Simulation summary

| crystal | space group | system | theory | remark | result |
|---|---|---|---|---|---|
| wurtzite GaN | P63mc | Mg on Ga's site next to interstitial Be, charge +1, Cs symmetry, local vibrational mode: the 3rd highest of 8, mostly of atoms other than the defect's Be, in a phonon gap | r²SCAN | - | fractional contribution to the kinetic energy of the mode from one nitrogen atom located 1.66 Å from the defect beryllium 0.32; fractional contribution to the kinetic energy of the mode from one nitrogen atom located 1.67 Å from the defect beryllium 0.29; fractional contribution to the kinetic energy of the mode from one nitrogen atom located 1.71 Å from the defect beryllium 0.26; fractional contribution to the mode kinetic energy from a Mg neighbour 2.26 Å away from the Be of the defect 0.03 |
| oxygen vacancy (V_O) in the vicinity of the HfO₂/Ge(001) interface | - | 1.1 Å into the amorphous HfO2 from interface 2, the lower (001) face of Ge against HfO2, at a site bonded to 1 Ge + 1 Hf, Fermi level at the VBM of Ge, against O2 molecules | r²SCAN | one site in one model; includes a wider rearrangement of the stack; a nearby site is lower; a lower state of another sort isn't counted; not converged with the cell's size; not checked against measurements | E_f (q = 0) 3.13 eV |
| amorphous ternary oxide containing indium and gallium in a mole ratio of 1 to 1 | - | O atom (bonded to 2 In and 2 Ga at 1.93 to 2.22 Å), pristine, quenched model 6 | HSE06 on r2SCAN geometries | such values missed their lab check; a learned potential made the glass; the sign means little, as η is near 1 | ¹⁷O quadrupole coupling C_Q (eQV_zz/h) 2.01 MHz |
| monoclinic ZrO2 | P21/c | F on O's site next to Sr on Zr's site, charge 0, spin 1/2, on the O site with 3 Zr at a mean 2.09 Å, about C1 symmetry, nucleus: Zr with 7 O at 2.03 to 2.44 Å, 2.05 Å from the atom with the most spin | PBEsol on HSE06 geometries | this charge is never the stable one; the isotropic part is numerically unsure by about 3 MHz; the isotropic part lacks core polarization | isotropic hyperfine parameter a for zirconium-91 9.94 MHz |
| amorphous In-Ga-Zn-O (In:Ga:Zn = 2:1:3) | - | In atom (bonded to 6 O; 3.99 Å from the defect) at interstitial H (charge -1; as H on metal; nearest metals Zn at 1.6 Å, Zn at 1.7 Å, Ga at 2.5 Å, Zn at 2.5 Å and Ga at 3.0 Å) | LAK on r2SCAN geometries | such values missed their lab check, which had only other elements; a learned potential made the glass; usually not the lowest form at this charge | ¹¹⁵In quadrupolar coupling constant C_Q -195 MHz |
| H interstitial near where pseudomorphic In₀.₅Ga₀.₅P meets the (001) face of GaAs | - | 5.3 Å into In₀.₅Ga₀.₅P off interface 1, relaxed to 1 P bond(s) at charge +1 and to 1 Ga bond(s) at charge -1 | TASK | one site in one model; shallow levels aren't counted; its depth differs with its charge | stable charge state at the VBM of GaAs 1 e; thermodynamically stable charge state at EF = E_CBM in GaAs -1 e |
| ZrSi2 | Cmcm | free-standing 0.59 nm diameter [001] nanowire, 6 atoms per repeat, as Zr2Si4 | PBEsol on rescaled r2SCAN geometries | this method missed its lab check on elements' work functions | electron work function 4.12 eV |
| hydroxylated α-cristobalite SiO₂(101) (single silanols, 4.9 OH/nm²) | - | band of the symmetric N-H stretch of NH2 bonded to N and Ru (one mode per cell) at the reacting site after the step O-Ru(EtCp)* + N2H4 → O-Ru(NHNH2)* + EtCpH (earlier: Ru(EtCp)(dmpd) binds at O-H and loses dmpd as Hdmpd; dmpd = 2,4-dimethylpentadienyl), 1.6 nm² supercell | r2SCAN+rVV10 | not checked against measurements; the product may have lower forms | IR band intensity per simulation cell (electric field along the surface normal) 0.7 km/mol |